DFT results

## Zn4TeS3 (Pmn21)
r2SCAN+rVV10 results
bulk elastic modulus: 72 GPa

## Y₄TaN₅ (No. 79)
r²SCAN results
density: 7.36 g cm⁻³
decomposition energy ΔE_d (compound minus competing phases): 63 meV per atom
cohesive energy (E_coh): 6.61 eV/atom
density of states at the Fermi level: 0.22 per eV per atom

## La₂IrO₆ (No. 14)
r²SCAN results
remark: without scattering by spins
r2SCAN-BTE κ_l ∥ a at 300 K: 2.78 W m⁻¹ K⁻¹
lattice thermal conductivity along the b axis at 300 K (BTE, r2SCAN): 3.58 W m⁻¹ K⁻¹
c-axis κ_lat at 300 K from first-principles Boltzmann transport (r²SCAN): 2.86 W m⁻¹ K⁻¹
isotope-pure κ_ph at T = 300 K, averaged over directions (BTE, r2SCAN): 3.07 W m⁻¹ K⁻¹
largest principal value of the r2SCAN BTE lattice thermal conductivity tensor at 300 K: 3.58 W m⁻¹ K⁻¹

## OsSbTe (P21/c)
phonons at Γ and the response to a field (r2SCAN+rVV10) results
static permittivity entered in the AMSET transport calculation: 26.1
effective polar optical phonon energy ħω_po: 27 meV

## sodalite-type Mg₄P₆N₁₂S
Kwant, on bands from HSE06 with spin-orbit coupling results
remark: or less
tunneling current density at 0.3 V reverse bias: -6 log₁₀ of A/cm²

## Zr₆Co₂₃ (No. 225)
r²SCAN results
bulk elastic modulus: 173 GPa

## MgHgO₂ (No. 166), temperature: 300
HSE06 results
κ_L along c at 300 K (HSE06, phonon BTE): 25.85 W m⁻¹ K⁻¹

## Sr₂CuCoN₂ (No. 47), gap: HSE06
an index that was given by hand results
remark: with an index that was given by hand
reticle-induced offset in best focus between two pitches: 13.8 nm
thickness giving an optical density (OD) of 3 at a wavelength of 193 nm: 113 nm
image contrast of the mask's dense lines: 96.7 %
real part of the film's complex refractive index at 193 nm: 1.00
extinction coefficient k of the film at 193 nm: 0.98

## Y₃GaO₆ (No. 36)
r2SCAN+rVV10 results
highest AO figure of merit for longitudinal acoustic waves: 0.39 10⁻¹⁵ s³/kg
max. Brillouin FOM (n⁷p²/ρv): 34.8 10⁻⁹ m² s/kg
pressure dependence of the mean index of refraction d⟨n⟩/dP: 0.79 10⁻³ per GPa
maximum stress-optic constant C: 3.93 per TPa

## Zr₃SiO₈ (No. 121)
r²SCAN results
frequency of the highest optical mode at q = 0 neglecting LO–TO splitting: 847 cm-1
Raman shift of the strongest line from 120 to 400 cm⁻¹: 353 cm-1
dS/dΩ of the strongest Raman line within 120–400 cm⁻¹: 87.0 10⁻⁹ per cm and steradian
area of the most intense Raman band in the 120–400 cm⁻¹ range as a percentage of the full-spectrum area: 19 %
combined scattering efficiency of all Raman peaks from 120 to 400 cm⁻¹ (longitudinal optical phonons omitted): 160.1 10⁻⁹ per cm and steradian

## Ti₃GeN₂ (No. 194)
r²SCAN results
bulk elastic modulus: 210 GPa

## Ruddlesden–Popper Sr3Ti2O7 (I4/mmm)
HSE06 with independent particles, at long wavelengths results
Δn(ω→0) (IPA on HSE06 bands): 0.030
HSE06 independent-particle refractive index in the long-wavelength limit: 2.06